Relaxed structures from a DFT study of the aqueous cleavage of the Si-N bond of Si(NH2)3-N(CH3)SiH3 (a cluster model of SiCN) by water; 3 further explicit waters

They can include metastable forms and fragments. Learned potentials proposed many of the starting structures.

The reactants' complex (1 C, 20 H, 4 N, 4 O and 2 Si atoms, singlet), relaxed in B3LYP-D4 in a continuum of water:
31
pbc="F F F"
C -2.374 -0.003 -1.462
N -1.76 -1.107 -0.688
Si -2.561 -2.631 -0.845
Si -0.31 -0.738 0.178
N 0.342 -2.092 1.029
N -0.481 0.499 1.382
N 0.796 -0.094 -0.989
O 0.404 2.624 -1.528
O 2.481 3.385 0.108
O 2.97 -1.186 1.875
O 2.082 1.47 2.123
H -2.116 0.976 -1.029
H -2.043 -0.003 -2.515
H -3.475 -0.076 -1.452
H -1.862 -3.664 -0.048
H -3.974 -2.525 -0.388
H -2.609 -3.07 -2.268
H -0.462 2.889 -1.181
H 0.552 -2.926 0.48
H 1.736 3.162 -0.506
H -0.933 0.211 2.252
H 1.757 0.047 -0.674
H 0.813 -0.56 -1.897
H 0.456 1.641 -1.363
H -0.924 1.365 1.072
H 2.793 -0.222 1.962
H 3.283 3.281 -0.425
H -0.138 -2.383 1.882
H 2.093 -1.55 1.605
H 2.292 2.129 1.423
H 1.171 1.149 1.888

The products' complex (1 C, 20 H, 4 N, 4 O and 2 Si atoms, singlet), relaxed in B3LYP-D4 in a continuum of water:
31
pbc="F F F"
C -1.835 -1.197 -2.326
N -0.455 -0.717 -2.168
Si 0.8 -1.274 -3.225
Si 0.2 -0.182 1.547
N 1.862 0.429 0.528
N 1.223 -0.468 2.908
N -1.338 -0.912 2.614
O -0.566 1.195 1.228
O 0.014 -1.462 0.484
O 0.623 3.369 2.089
O -0.557 2.147 -1.195
H -2.439 -0.903 -1.454
H -2.329 -0.804 -3.234
H -1.848 -2.297 -2.384
H 2.057 -0.603 -2.814
H 0.558 -0.991 -4.67
H 0.925 -2.746 -3.076
H 2.594 -0.285 0.456
H 1.62 0.697 -0.429
H 0.868 -0.712 3.828
H -1.442 2.504 -1.357
H -2.178 -0.903 2.031
H -1.55 -0.348 3.442
H 0.854 3.857 1.286
H -0.44 0.295 -1.982
H 2.287 1.257 0.955
H -0.075 -1.216 -0.477
H 0.17 2.527 1.756
H 2.189 -0.158 2.958
H -1.209 -1.878 2.93
H -0.587 1.778 -0.249

An intermediate (1 C, 20 H, 4 N, 4 O and 2 Si atoms, singlet), relaxed in B3LYP-D4 in a continuum of water:
31
pbc="F F F"
C -1.19 0.588 -2.566
N -0.892 -0.229 -1.379
Si -2.169 -1.208 -0.771
Si 0.546 0.127 -0.431
N 1.931 0.736 -1.253
N -0.034 2.067 -0.17
N 1.285 -1.733 -0.738
O 0.703 -2.38 2.467
O 2.04 1.293 2.679
O 0.414 -0.139 1.155
O -1.57 0.851 2.582
H -0.26 0.943 -3.035
H -1.736 0 -3.322
H -1.807 1.478 -2.335
H -2.885 -1.847 -1.909
H -1.624 -2.261 0.12
H -3.2 -0.457 0.008
H 2.092 1.719 -1.446
H 2.193 -1.871 -0.284
H -0.096 2.64 -1.016
H -0.958 2.085 0.27
H 1.404 -1.961 -1.729
H 0.662 -2.442 -0.344
H 0.612 -1.522 1.941
H -2.372 0.372 2.329
H 1.495 1.583 3.424
H 2.643 0.151 -1.679
H 1.417 0.754 2.103
H 0.599 2.551 0.473
H 1.595 -2.347 2.841
H -0.838 0.457 2.014

An intermediate (1 C, 20 H, 4 N, 4 O and 2 Si atoms, singlet), relaxed in B3LYP-D4 in a continuum of water:
31
pbc="F F F"
C -0.038 -2.736 -1.379
N 0.699 -1.859 -0.456
Si 2.194 -2.438 0.184
Si 0.141 -0.254 -0.028
N -0.405 0.791 -1.334
N -0.171 0.15 1.652
N -1.848 -0.938 -0.012
O 1.697 3.101 1.001
O -0.993 2.832 1.932
O 1.734 0.475 0.104
O -2.069 2.924 -0.64
H -0.529 -2.153 -2.175
H -0.814 -3.339 -0.873
H 0.641 -3.44 -1.884
H 3.402 -2.023 -0.587
H 2.4 -2.018 1.593
H 2.164 -3.927 0.148
H 0.342 1.261 -1.844
H -1.05 0.393 -2.017
H 0.667 0.254 2.222
H -0.848 -0.402 2.175
H -2.228 -1.202 -0.924
H -1.963 -1.756 0.593
H 0.786 3.153 1.363
H 1.754 2.173 0.672
H -0.763 1.865 1.865
H -1.446 3.006 1.076
H -2.466 -0.21 0.355
H 2.239 0.473 -0.72
H -1.774 3.674 -1.176
H -1.454 2.172 -0.886

An intermediate (1 C, 20 H, 4 N, 4 O and 2 Si atoms, singlet), relaxed in B3LYP-D4 in a continuum of water:
31
pbc="F F F"
C -0.62 1.605 2.015
N -0.313 0.215 1.632
Si -1.479 -0.969 2.084
Si 0.927 -0.064 0.422
N 2.333 0.921 0.403
N 0.092 1.183 -0.872
N 1.922 -1.325 1.627
O -0.789 -1.233 -2.675
O 0.964 0.4 -3.672
O 0.649 -1.37 -0.545
O -2.673 0.158 -1.558
H -0.972 1.655 3.059
H 0.28 2.234 1.945
H -1.401 2.065 1.381
H -2.719 -0.949 1.249
H -0.894 -2.327 1.977
H -1.914 -0.725 3.485
H 3.159 0.749 0.967
H 2.399 1.802 -0.096
H 0.519 1.113 -1.809
H 0.15 2.164 -0.589
H 2.763 -1.705 1.181
H 2.217 -0.886 2.503
H 0.073 -1.315 -1.39
H -0.949 -2.1 -3.074
H 0.543 0.925 -4.368
H 0.262 -0.278 -3.386
H 1.347 -2.132 1.881
H -0.909 0.969 -0.999
H -2.954 -0.312 -0.759
H -2.015 -0.466 -2.018

An intermediate (1 C, 20 H, 4 N, 4 O and 2 Si atoms, singlet), relaxed in B3LYP-D4 in a continuum of water:
31
pbc="F F F"
C -0.419 1.888 -1.482
N 0.596 0.875 -1.21
Si 1.893 0.649 -2.311
Si 0.502 -0.268 0.203
N -0.794 0.65 1.105
N 1.938 0.762 1.198
N -0.857 -1.357 -0.774
O 1.759 -1.213 -0.629
O -3.315 -0.262 0.903
O 0.471 -1.453 1.54
O -1.989 -2.306 2.402
H -1.443 1.468 -1.475
H -0.41 2.72 -0.751
H -0.276 2.345 -2.474
H 1.849 -0.527 -3.23
H 1.82 1.822 -3.25
H 3.273 0.73 -1.752
H -0.695 0.528 2.113
H -0.403 -1.918 -1.498
H 1.945 0.538 2.196
H 1.772 1.768 1.114
H -1.375 -2.002 -0.172
H -1.549 -0.768 -1.243
H 2.527 -1.464 -0.1
H -1.082 -2.014 2.129
H -3.866 0.33 1.436
H -0.794 1.656 0.943
H 0.985 -2.246 1.338
H 2.885 0.595 0.848
H -2.372 0.144 0.94
H -2.578 -1.67 1.945

An intermediate (1 C, 20 H, 4 N, 4 O and 2 Si atoms, singlet), relaxed in B3LYP-D4 in a continuum of water:
31
pbc="F F F"
C -2.293 0.109 -0.224
N -1.014 0.266 0.522
Si -1.168 1.487 1.834
Si 0.609 0.54 -0.603
N 2.35 0.814 -1.593
N 1.612 -0.544 0.695
N 0.298 -0.988 -1.53
O -0.307 -1.933 2.101
O -0.197 1.625 -1.686
O -0.926 -3.141 -0.178
O 1.046 1.887 0.431
H -2.624 1.076 -0.625
H -2.153 -0.588 -1.058
H -3.075 -0.29 0.438
H -0.083 1.365 2.823
H -2.438 1.123 2.525
H -1.35 2.846 1.289
H 2.196 -1.26 0.255
H 3.07 0.103 -1.43
H 2.235 0.037 1.261
H 0.977 -1.062 1.358
H -0.794 -2.8 0.753
H -0.212 -0.863 -2.405
H 1.144 -1.503 -1.777
H -0.777 -1.79 2.935
H -0.528 1.236 -2.504
H 2.18 0.823 -2.602
H -0.54 -2.392 -0.712
H -0.853 -0.635 1.047
H 2.772 1.715 -1.355
H 0.843 2.736 0.016

An intermediate (1 C, 20 H, 4 N, 4 O and 2 Si atoms, singlet), relaxed in B3LYP-D4 in a continuum of water:
31
pbc="F F F"
C 2.1 1.075 -1.203
N 0.889 0.219 -1.052
Si 0.196 -0.349 -2.621
Si -0.555 0.877 0.197
N -0.665 2.37 -0.636
N 0.462 0.585 1.587
N -1.983 1.507 1.447
O -1.525 -0.363 -0.298
O 1.574 -2.399 -0.016
O -0.948 -2.721 0.444
O -0.6 -1.766 2.903
H 1.901 1.911 -1.888
H 2.939 0.49 -1.606
H 2.391 1.489 -0.228
H 1.319 -0.331 -3.591
H -0.849 0.583 -3.084
H -0.301 -1.728 -2.478
H -0.098 2.637 -1.433
H -1.756 2.357 1.974
H 0.388 1.24 2.365
H -0.205 -0.938 2.539
H -2.201 0.781 2.135
H -2.854 1.696 0.943
H -1.313 -1.343 -0.02
H 0.59 -2.609 0.166
H 1.994 -2.383 0.856
H -1.293 3.12 -0.364
H -1.433 -3.452 0.037
H 1.447 0.37 1.448
H 1.202 -0.661 -0.587
H -0.813 -2.264 2.065

An intermediate (1 C, 20 H, 4 N, 4 O and 2 Si atoms, singlet), relaxed in B3LYP-D4 in a continuum of water:
31
pbc="F F F"
C -0.178 1.494 -2.087
N 0.336 0.742 -0.897
Si 1.658 -0.407 -1.378
Si -1.093 -0.097 0.125
N -0.505 -0.79 1.626
N -2.642 -0.151 -0.632
N -1.363 1.535 0.935
O -0.587 -1.617 -0.708
O 2.047 0.031 2.471
O 0.515 -3.879 0.245
O 1.107 2.556 1.518
H -0.688 0.8 -2.767
H 0.653 1.98 -2.618
H -0.888 2.263 -1.761
H 1.284 -1.132 -2.604
H 2.782 0.508 -1.715
H 2.076 -1.251 -0.249
H -0.869 -0.388 2.488
H 0.156 2.231 1.4
H -2.987 -0.928 -1.189
H 1.571 1.774 1.882
H -1.802 2.234 0.333
H -1.972 1.465 1.753
H 0.112 -3.042 -0.107
H 1.191 -0.329 2.106
H 2.743 -0.405 1.957
H -0.496 -1.805 1.703
H 1.418 -3.627 0.489
H -3.35 0.558 -0.475
H -0.986 -1.767 -1.575
H 0.756 1.446 -0.27
